Calculated properties

Within HSE06, a (100) slab of CsAgCdTe2 (I-4m2) (6.8 Å thick film) is found to have a computed E_gap of 1.0 eV.
A sheet of WReS4 was studied in HSE06, where its computed max. energy gap near EF equals 0.722 eV and its computed highest occupied to lowest unoccupied eigenvalue gap equals 0.543 eV.
A (111) slab of Rb2NbCl6 (Fm-3m) (5.7 Å thick film) was studied in r2SCAN, where its work function Φ equals 3.9 eV.
Pd6SnTe2 (Cm) was studied in HSE06, where its density of states within about 0.4 eV of the Fermi energy equals 0.330 states/eV per atom.
A neutral O vacancy (3-fold site) in BaTi2Nb2O6 (P4/mmm) (33-atom cell) was studied in r2SCAN, where its computed highest occupied to lowest unoccupied eigenvalue gap equals 0.000 eV.
Within PBEsol, Co6HfSi4 (P-6m2) is found to have an optical reflectance for 589 nm light of 49.98 %, a n(589 nm) of 2.772, an extinction coefficient at 589 nm of 2.817, a n(193 nm) of 2.217 and an extinction coefficient at 193 nm of 2.218.
Cd incorporated on the Mg sublattice (site 3 of 3) in Mg5In6Ga (Immm) (20% Cd-doped) was studied in r2SCAN, where its lattice parameter a equals 4.506 Å, its lattice constant b equals 8.973 Å, its unit cell dimension c equals 13.49 Å, its average nearest-neighbor distance at the 12-coordinate dopant site equals 3.195 Å and its relative variation of the volume per atom equals 0.657 %.
HfNb3CN2 (Imm2) was studied in MACE-MPA-0 (machine-learned potential), where its K0 equals 257 GPa.